First-principles data

formula; system; method; remark; ε(+1/0) − E_VBM, SnO [eV]; ε(+1/-1) − E_VBM, SnO [eV]
interstitial H near the interface of amorphous Al2O3 on SnO(001); 5.3 Å into the SnO from interface 2, bonded to 1 O at charge +1, bonded to 2 Sn at charge -1; HISS; "one site in one model; one charge is only metastable; the same calculation in HSE06 missed its lab check"; 0.95; 0.56